Q: What does r2SCAN give for Mg2RuSn [P63/mmc]?
A: The absolute value of eQV_zz/h at the ruthenium nucleus is 11.2 MHz, the highest ν_NQR(Ru) is 3.35 MHz, the EFG V_zz (Sn) is 29.1 ×10²¹ V/m² and the η_Q(Sn) is 0.00.

Q: What does r2SCAN give for monoclinic PtTl₂Rb₂O₆ [C2/m, no. 12]?
A: The electron effective mass at 16° from the c axis is 0.59 m_e and the electron mass transverse to that direction is 0.66 m_e.

Q: What does r²SCAN+rVV10 give for hexagonal AlCa₃Na₃Sb₄ [P6₃mc, no. 186]?
A: The nearest-neighbour Al–Sb distance is 2.65 Å, the nearest-neighbour Na–Sb distance is 3.00 Å and the nearest-neighbour Ca–Sb distance is 3.23 Å.

Task: estimate the r2SCAN result for orthorhombic TaK₃O₄ [Fmm2, no. 42].
Answer: nearest-neighbour Ta–O distance 1.85 Å and nearest-neighbour K–O distance 2.66 Å

Task: estimate the r2SCAN result for orthorhombic Cu₁₁Ba₃ [Immm, no. 71].
Answer: average Bader charge of Ba 1.17 e and average Bader charge of Cu -0.32 e

Q: What does r2SCAN give for cubic Rh₇Hf₄Si₆ [Im3̄m, no. 229]?
A: The average Bader charge of Hf is 1.83 e, the average Bader charge of Rh is -1.09 e and the average Bader charge of Si is 0.05 e.

Q: What does r2SCAN give for monoclinic Au₆Ni [C2/m, no. 12]?
A: The ⟨V_Bader⟩(Ni) is 11.7 Å^3 and the ⟨V_Bader⟩(Au) is 17.6 Å^3.

Task: estimate the r2SCAN result for La2Pd4Ga3Al [P-4m2].
Answer: resistivity × MFP, worst axis 30.9 ×10⁻¹⁶ Ω m²

Task: estimate the r2SCAN result for monoclinic Sn₂Cu₂La [P2₁/m, no. 11].
Answer: bare Drude plasma energy 4.44 eV, smallest eigenvalue of the unscreened plasma frequency tensor 3.63 eV, lowest-energy plasmon 13.12 eV, localized surface plasmon resonance quality factor −ε_1/ε_2 at 633 nm 0.01, total solar absorptance of an opaque surface 42 % and light transmittance τ_v of a 10 nm layer 25 %

Q: What does r2SCAN give for trigonal Pt₂PdSrGe₂ [P3̄m1, no. 164]?
A: The modulus of elasticity in shear is 37.8 GPa, the Young's modulus is 101 GPa, the transverse contraction ratio is 0.34, the theoretical density is 10.4 g cm⁻³, the bulk modulus is 96.2 GPa and the universal anisotropy index (5G_V/G_R + K_V/K_R − 6) is 2.0.

Q: What does r2SCAN give for tetragonal Rh₂YB₂C [I4/mmm, no. 139]?
A: The bare Drude plasma energy is 4.70 eV, the smallest eigenvalue of the unscreened plasma frequency tensor is 4.37 eV, the lowest-energy plasmon is 14.46 eV, the total solar absorptance of an opaque surface is 45 %, the light transmittance τ_v of a 10 nm layer is 25 % and the hyperbolic spectral bandwidth Δ(ħω) is 0.00 eV.

Q: What does r2SCAN give for orthorhombic Na₂RbBO₃ [Pmmn, no. 59]?
A: The a-axis hole mass m_h,a is 1.6 m_e, the hole effective mass along [001] is 2.6 m_e and the b-axis hole effective mass is 14 m_e.